r2SCAN gives tetragonal zirconium palladium bismuth antimonide (Zr$_3$Pd$_4$Bi$_2$Sb$_2$) (I$\bar{4}$2m) a maximum e$_{33}$ over all directions of 0.03 C/m², a piezoelectric coefficient d$_{33}$ maximized over crystal orientation of 0.3 pC/N, a maximum shear piezoelectric coefficient d of 0.8 pC/N, a magnitude of the piezoelectric charge constant under hydrostatic pressure of 0.0 pC/N, a maximum longitudinal g coefficient of 1.7 mV m/N and a largest squared thickness coupling factor of 0.0 %.
r2SCAN predicts that monoclinic calcium tungsten oxide (Ca$_2$WO$_5$) (C2) has a maximum e$_{33}$ over all directions of 0.98 C/m², a piezoelectric coefficient d$_{33}$ maximized over crystal orientation of 19.0 pC/N, a maximum shear piezoelectric coefficient d of 22.4 pC/N, a magnitude of the piezoelectric charge constant under hydrostatic pressure of 5.8 pC/N, a maximum longitudinal g coefficient of 235 mV m/N and a largest squared thickness coupling factor of 13.4 %.
r²SCAN+rVV10 and r²SCAN gives tetragonal magnesium cadmium zinc selenide (Mg$_2$CdZnSe$_4$) (I$\bar{4}$2m) a maximum e$_{33}$ over all directions of 0.23 C/m², a piezoelectric coefficient d$_{33}$ maximized over crystal orientation of 4.3 pC/N, a maximum shear piezoelectric coefficient d of 7.7 pC/N, a magnitude of the piezoelectric charge constant under hydrostatic pressure of 0.0 pC/N, a maximum longitudinal g coefficient of 58.8 mV m/N and a largest squared thickness coupling factor of 0.8 %.
r²SCAN+U and HSE06 gives rhombohedral FeSb$_3$(PO$_4$)$_6$ (R3) a maximum e$_{33}$ over all directions of 0.08 C/m², a piezoelectric coefficient d$_{33}$ maximized over crystal orientation of 0.7 pC/N, a maximum shear piezoelectric coefficient d of 1.1 pC/N, a magnitude of the piezoelectric charge constant under hydrostatic pressure of 0.5 pC/N, a maximum longitudinal g coefficient of 11.6 mV m/N and a largest squared thickness coupling factor of 0.1 %.
r2SCAN gives tetragonal beta-bismuth(III) oxide a maximum e$_{33}$ over all directions of 0.45 C/m², a piezoelectric coefficient d$_{33}$ maximized over crystal orientation of 7.4 pC/N, a maximum shear piezoelectric coefficient d of 15.2 pC/N, a magnitude of the piezoelectric charge constant under hydrostatic pressure of 0.0 pC/N, a maximum longitudinal g coefficient of 25.1 mV m/N and a largest squared thickness coupling factor of 0.9 %.
r²SCAN+rVV10 and r²SCAN predicts that ZnGeSe2 (P3m1) has a maximum e$_{33}$ over all directions of 1.12 C/m², a piezoelectric coefficient d$_{33}$ maximized over crystal orientation of 17.4 pC/N, a maximum shear piezoelectric coefficient d of 24.4 pC/N, a magnitude of the piezoelectric charge constant under hydrostatic pressure of 13.1 pC/N, a maximum longitudinal g coefficient of 114 mV m/N and a largest squared thickness coupling factor of 11.5 %.
r²SCAN+rVV10 and r²SCAN predicts that C2H4AgN5O5 (Cc, No. 9) has a maximum e$_{33}$ over all directions of 0.37 C/m², a maximum longitudinal g coefficient of 230 mV m/N, a maximum clamped-film piezoelectric constant e$_{31}$,f of 0.24 C/m² and a largest piezoelectric energy harvesting (PEH) figure of merit of 1.2 GPa.
r²SCAN+U and HSE06 predicts that tetragonal calcium zinc nickel fluoride (CaZnNiF$_6$) (P4$_2$nm) has a maximum e$_{33}$ over all directions of 0.01 C/m², a piezoelectric coefficient d$_{33}$ maximized over crystal orientation of 0.2 pC/N, a maximum shear piezoelectric coefficient d of 0.6 pC/N, a magnitude of the piezoelectric charge constant under hydrostatic pressure of 0.0 pC/N, a maximum longitudinal g coefficient of 4.3 mV m/N and a largest squared thickness coupling factor of 0.0 %.
PBEsol+U predicts that rhombohedral barium nickel oxide (Ba$_6$Ni$_5$O$_{15}$) (R32) has a maximum e$_{33}$ over all directions of 0.22 C/m², a piezoelectric coefficient d$_{33}$ maximized over crystal orientation of 2.4 pC/N, a maximum shear piezoelectric coefficient d of 4.8 pC/N, a magnitude of the piezoelectric charge constant under hydrostatic pressure of 0.0 pC/N, a maximum longitudinal g coefficient of 16.4 mV m/N and a largest squared thickness coupling factor of 0.2 %.
r2SCAN predicts that trigonal Sr$_3$Ga$_3$Ge$_2$NbO$_{14}$ (P321) has a maximum e$_{33}$ over all directions of 0.36 C/m², a piezoelectric coefficient d$_{33}$ maximized over crystal orientation of 4.5 pC/N, a maximum shear piezoelectric coefficient d of 9.1 pC/N, a magnitude of the piezoelectric charge constant under hydrostatic pressure of 0.0 pC/N, a maximum longitudinal g coefficient of 41.5 mV m/N and a largest squared thickness coupling factor of 0.8 %.
r²SCAN+U and HSE06 predicts that langasite-type Sr$_3$Fe$_3$NbSi$_2$O$_{14}$ has a maximum e$_{33}$ over all directions of 0.43 C/m², a piezoelectric coefficient d$_{33}$ maximized over crystal orientation of 7.8 pC/N, a maximum shear piezoelectric coefficient d of 15.8 pC/N, a magnitude of the piezoelectric charge constant under hydrostatic pressure of 0.0 pC/N, a maximum longitudinal g coefficient of 64.8 mV m/N and a largest squared thickness coupling factor of 1.2 %.
r2SCAN gives rhombohedral Zn$_4$SeS$_3$ (R3m) a maximum e$_{33}$ over all directions of 0.12 C/m², a piezoelectric coefficient d$_{33}$ maximized over crystal orientation of 1.2 pC/N, a maximum shear piezoelectric coefficient d of 1.9 pC/N, a magnitude of the piezoelectric charge constant under hydrostatic pressure of 0.2 pC/N, a maximum longitudinal g coefficient of 15.3 mV m/N and a largest squared thickness coupling factor of 0.1 %.
r2SCAN predicts that ε-vanadyl phosphate (Cc) has a maximum e$_{33}$ over all directions of 1.10 C/m², a piezoelectric coefficient d$_{33}$ maximized over crystal orientation of 20.4 pC/N, a maximum shear piezoelectric coefficient d of 17.8 pC/N, a magnitude of the piezoelectric charge constant under hydrostatic pressure of 15.3 pC/N, a maximum longitudinal g coefficient of 196 mV m/N and a largest squared thickness coupling factor of 19.2 %.
r²SCAN+U and HSE06 gives orthorhombic strontium iron scandium oxide (Sr$_2$FeScO$_5$) (Cmc2$_1$) a maximum e$_{33}$ over all directions of 0.55 C/m², a piezoelectric coefficient d$_{33}$ maximized over crystal orientation of 5.6 pC/N, a maximum shear piezoelectric coefficient d of 10.3 pC/N, a magnitude of the piezoelectric charge constant under hydrostatic pressure of 0.5 pC/N, a maximum longitudinal g coefficient of 38.4 mV m/N and a largest squared thickness coupling factor of 1.2 %.
r2SCAN predicts that trigonal barium palladium tungsten oxide (BaPdWO$_6$) (P312) has a maximum e$_{33}$ over all directions of 0.28 C/m², a piezoelectric coefficient d$_{33}$ maximized over crystal orientation of 4.7 pC/N, a maximum shear piezoelectric coefficient d of 11.4 pC/N, a magnitude of the piezoelectric charge constant under hydrostatic pressure of 0.0 pC/N, a maximum longitudinal g coefficient of 31.1 mV m/N and a largest squared thickness coupling factor of 0.3 %.
r2SCAN predicts that orthorhombic ZnSnAsP (I2$_1$2$_1$2$_1$) has a maximum e$_{33}$ over all directions of 0.07 C/m², a piezoelectric coefficient d$_{33}$ maximized over crystal orientation of 0.7 pC/N, a maximum shear piezoelectric coefficient d of 1.4 pC/N, a magnitude of the piezoelectric charge constant under hydrostatic pressure of 0.0 pC/N, a maximum longitudinal g coefficient of 5.5 mV m/N and a largest squared thickness coupling factor of 0.0 %.
r²SCAN+rVV10 and r²SCAN predicts that monoclinic selenium disulfide (SeS$_2$) (C2) has a maximum e$_{33}$ over all directions of 0.12 C/m², a magnitude of the piezoelectric charge constant under hydrostatic pressure of 5.3 pC/N, a largest squared thickness coupling factor of 1.2 %, a maximum clamped-film piezoelectric constant e$_{31}$,f of 0.10 C/m² and a largest piezoelectric energy harvesting (PEH) figure of merit of 0.16 GPa.
r2SCAN predicts that triclinic BaYMgNbO$_6$ (P1) has a maximum e$_{33}$ over all directions of 1.24 C/m², a piezoelectric coefficient d$_{33}$ maximized over crystal orientation of 7.5 pC/N, a maximum shear piezoelectric coefficient d of 9.5 pC/N, a magnitude of the piezoelectric charge constant under hydrostatic pressure of 4.9 pC/N, a maximum longitudinal g coefficient of 38.8 mV m/N and a largest squared thickness coupling factor of 3.8 %.
r2SCAN gives orthorhombic magnesium mercury sulfide (MgHgS$_2$) (Pna2$_1$) a maximum e$_{33}$ over all directions of 0.50 C/m², a piezoelectric coefficient d$_{33}$ maximized over crystal orientation of 10.2 pC/N, a maximum shear piezoelectric coefficient d of 20.1 pC/N, a magnitude of the piezoelectric charge constant under hydrostatic pressure of 1.1 pC/N, a maximum longitudinal g coefficient of 90.0 mV m/N and a largest squared thickness coupling factor of 2.4 %.
r2SCAN predicts that CdZnGe2P4 (I-4) has a maximum e$_{33}$ over all directions of 0.02 C/m², a piezoelectric coefficient d$_{33}$ maximized over crystal orientation of 0.1 pC/N, a maximum shear piezoelectric coefficient d of 1.6 pC/N, a magnitude of the piezoelectric charge constant under hydrostatic pressure of 0.0 pC/N, a maximum longitudinal g coefficient of 1.3 mV m/N and a largest squared thickness coupling factor of 0.0 %.
r2SCAN predicts that 14H-silicon carbide has a maximum e$_{33}$ over all directions of 0.03 C/m², a piezoelectric coefficient d$_{33}$ maximized over crystal orientation of 0.1 pC/N, a maximum shear piezoelectric coefficient d of 0.2 pC/N, a magnitude of the piezoelectric charge constant under hydrostatic pressure of 0.0 pC/N, a maximum longitudinal g coefficient of 0.8 mV m/N and a largest squared thickness coupling factor of 0.0 %.
r²SCAN+rVV10 and r²SCAN predicts that orthorhombic SrCaZnBi$_2$ intermetallic (Cmc2$_1$) has a maximum e$_{33}$ over all directions of 0.81 C/m², a piezoelectric coefficient d$_{33}$ maximized over crystal orientation of 19.9 pC/N, a maximum shear piezoelectric coefficient d of 25.7 pC/N, a magnitude of the piezoelectric charge constant under hydrostatic pressure of 4.9 pC/N, a maximum longitudinal g coefficient of 83.8 mV m/N and a largest squared thickness coupling factor of 5.3 %.
r2SCAN predicts that hexagonal strontium beryllium oxide (SrBe$_3$O$_4$) (P$\bar{6}$2c) has a maximum e$_{33}$ over all directions of 0.09 C/m², a piezoelectric coefficient d$_{33}$ maximized over crystal orientation of 0.4 pC/N, a maximum shear piezoelectric coefficient d of 0.8 pC/N, a magnitude of the piezoelectric charge constant under hydrostatic pressure of 0.0 pC/N, a maximum longitudinal g coefficient of 5.8 mV m/N and a largest squared thickness coupling factor of 0.0 %.
r²SCAN+U and HSE06 predicts that orthorhombic zinc cobalt fluoride (ZnCo$_3$F$_8$) (C222) has a maximum e$_{33}$ over all directions of 0.03 C/m², a piezoelectric coefficient d$_{33}$ maximized over crystal orientation of 0.7 pC/N, a maximum shear piezoelectric coefficient d of 1.8 pC/N, a magnitude of the piezoelectric charge constant under hydrostatic pressure of 0.0 pC/N, a maximum longitudinal g coefficient of 17.6 mV m/N and a largest squared thickness coupling factor of 0.0 %.